Computed values

Ba2ZrTiO6 [Fm-3m] by DFT-r2SCAN (remark: without LO-TO splitting) -> ω_max(Γ) 779 cm^-1
Ta4PTe4 [No. 55] by r²SCAN+rVV10 -> Vzz(Ta) 23.68 10²¹ V/m², asymmetry parameter of the electric field gradient at the tantalum site 0.19, ¹⁸¹Ta NQR transition frequency ν(±5/2 ↔ ±7/2) 387.5 MHz, ¹⁸¹Ta quadrupole coupling constant 1815.2 MHz
HgNa2S2 [No. 14] by r²SCAN+rVV10 -> average volume per atom 22.9 A^3/atom
jervisite (ScNaSi2O6) by DFT-r2SCAN -> ε(0) 8.1
NdTlO2 [No. 227] by DFT-HSE06 (remark: 4f levels left out) -> computed direct band gap 3.05 eV
Mg6RhGe2H6 [P-3m1] by DFT-r2SCAN -> formation energy from the elements -0.30 eV/atom
MoNbAgO6 [No. 113], gap: HSE06, wavelength: 589, thickness: 500 by r²SCAN with independent particles and HSE06's gap, where absorption reaches 1 per μm -> absorption onset (α = 1 μm⁻¹) 3.58 eV
Ir3Zr3Hf2S [No. 193] by DFT-r2SCAN -> formation energy from the elements -1.07 eV/atom